Simulation summary

When SrZrO2 (space group R3m) is calculated with MACE-MPA-0 (machine-learned potential), the shear modulus (Hill average) is 31.58 GPa, the Young's modulus (Hill average) is 85.47 GPa, the elastic constant C11 is 155.5 GPa, the elastic constant C12 is 97.94 GPa, the elastic constant C13 is 44.73 GPa and the elastic constant C33 is 188.7 GPa. We ran DFT-PBE on ordered PbS0.5Se0.25Te0.25 (space group R3m) and found that its shear modulus (Hill average) is 27.14 GPa, its Young's modulus (Hill average) is 68.28 GPa, its elastic constant C11 is 81.23 GPa, its elastic constant C12 is 25.34 GPa and its elastic constant C13 is 35.24 GPa. We ran MACE-MPA-0 (machine-learned potential) on ordered CaHf0.25Zr0.75S3 (space group Pm) and found that its shear modulus (Hill average) is 25.08 GPa, its Young's modulus (Hill average) is 64.76 GPa, its highest zone-centre vibration of the computed cell is 349.5 cm⁻¹, its energy of mixing from CaZrS3 and CaHfS3 in the Pnma structure is 0.216 meV/atom, its Poisson's ratio (Hill average) is 0.291 and its longitudinal speed of sound in a polycrystal is 4.761 km/s. When ordered Mg0.5Zn0.5Se (space group P3m1) is calculated with PET-OMAD-S (machine-learned potential), the shear modulus (Hill average) is 17.77 GPa, the Young's modulus (Hill average) is 47.97 GPa, the elastic constant C11 is 78.66 GPa, the elastic constant C12 is 43.48 GPa, the elastic constant C13 is 35.55 GPa and the elastic constant C33 is 92.53 GPa. We ran PET-OMat-S (machine-learned potential) on Ru3Rh (space group Imm2) and found that its shear modulus (Hill average) is 158.2 GPa, its Young's modulus (Hill average) is 400.5 GPa, its highest zone-centre vibration of the computed cell is 252.3 cm⁻¹, its energy of mixing from Ru and Rh in the P63/mmc structure is 4.306 meV/atom, its Poisson's ratio (Hill average) is 0.266 and its longitudinal speed of sound in a polycrystal is 6.376 km/s. We ran SevenNet-0 (machine-learned potential) on Hf2Ti2NbC4N (space group Imm2) and found that its shear modulus (Hill average) is 136.4 GPa, its Young's modulus (Hill average) is 348.5 GPa, its highest zone-centre vibration of the computed cell is 659.0 cm⁻¹, its energy of mixing from Hf2Ti2NbN5 and Hf2Ti2NbC5 in the Imm2 structure is -35.92 meV/atom, its Poisson's ratio (Hill average) is 0.277 and its longitudinal speed of sound in a polycrystal is 7.042 km/s. When TiVSi4 (space group F222) is calculated with PET-OMAD-S (machine-learned potential), the shear modulus (Hill average) is 115.4 GPa and the Young's modulus (Hill average) is 276.5 GPa. When ScGaBi2O6 (space group R3) is calculated with DFT-PBE, the shear modulus (Hill average) is 41.91 GPa, the Young's modulus (Hill average) is 110.0 GPa, the highest zone-centre vibration of the computed cell is 634.7 cm⁻¹, the energy of mixing from ScBiO3 and GaBiO3 in the R3c structure is -0.438 meV/atom, the Poisson's ratio (Hill average) is 0.312 and the longitudinal speed of sound in a polycrystal is 4.434 km/s.